Crystal, System, Functional, Remark, EA [eV]
S8Sn3Ti, isolated sheet, DFT-PBE, -, 5.92
PbSb2Te4, isolated sheet, hybrid DFT (HSE06), -, 4.31
Sb2OS2 (antimony oxysulfide), isolated sheet, DFT (r2SCAN), -, 3.34
Cd2Cl6Zn, "isolated sheet, cell parameters taken from Mg2ZnCl6", DFT-PBEsol, -, 3.75
BiSbTe3, "isolated sheet, biaxially strained in plane by +3%", DFT (LDA), -, 4.99
Hf3S5Se, isolated sheet, DFT-PBE, -, 5.06
FeH2O2, "isolated sheet, biaxially strained in plane by -1%", hybrid DFT (HSE06), -, 1.05
AgBP2S6, "isolated sheet, biaxially strained in plane by -1.5%", DFT-PBEsol, -, 4.46
AlBSb2, isolated sheet, PBE0@PBE, -, 3.42
MgO (magnesium monoxide), isolated sheet, DFT-PBE, -, 2.00
SnPb3S2Se2, sheet, hybrid DFT (HSE06), doubtful, 2.82
ZrSSe, "sheet, +3% biaxial strain in its plane", DFT (r2SCAN), doubtful, 4.92
WS2 (tungsten(IV) sulfide), "isolated sheet, biaxially strained in plane by -1%", DFT-PBE, -, 3.68
CrGaS2I2, sheet, DFT-PBEsol, -, 4.96
AlN (aluminium nitride), isolated sheet, PBE0@PBE, -, 1.80
ZnSnS2, sheet, hybrid DFT (HSE06), doubtful, 4.17